When the neutral O vacancy (V$_{\mathrm{O}}$) (site 2 of 6) in Ga$_{3}$AlO$_{6}$ (Cm) (30-atom supercell, elemental reference states) is calculated with DFT-PBEsol, the E$_{form}$ is 4.23 eV.